{"compound": "SrPbZr2O6", "space_group": "#121", "method": "HSE03", "calculated band gap [eV]": 4.34}
{"compound": "La2BiSb3", "space_group": "#39", "system": "-2% biaxial strain in the (001) plane", "method": "LDA", "calculated band gap [eV]": 0.00}
{"compound": "Bi2SbGaTe6", "space_group": "#8", "method": "rev-vdW-DF2", "calculated band gap [eV]": 0.00}
{"compound": "SnGeTe2", "system": "2D form", "method": "HSE06@PBE", "calculated band gap [eV]": 1.06}